| Formula | Symmetry | System | Theory | Computed bandgap [eV] |
|---|---|---|---|---|
| orthorhombic MoNb5(010) slab | Cmmm | 13.7 Å film | DFT (PBEsol) | 0.00 |
| monoclinic MoTi4HfN6(100) slab | C2/m | 13.6 Å film | HSE06 hybrid DFT | 0.00 |
| trigonal AlLiRb2F6(11-20) slab | P-3m1 | 8.8 Å film | HLE16 | 7.08 |
| hexagonal ZnSnSe2 | P63mc | free-standing 2D crystal, 3 layers | HISS | 0.25 |